Computed values

compound	space group	functional	enthalpy of formation [eV per atom]	measured
Ti3Ni	P4/mmm, no. 123	DFT (PBEsol)	-0.21	-
Ta2W2Cu	I4/mmm, no. 139	r2SCAN meta-GGA	0.06	-
Ti3Rh	Pm-3n	MS-PBEl	-0.44	-
β1-Cu3Al	Fm-3m, no. 225	DFT-LDA	-0.19	Cu3Al (phase not stated): formation enthalpy = -16.8 kcal/mol (298 K)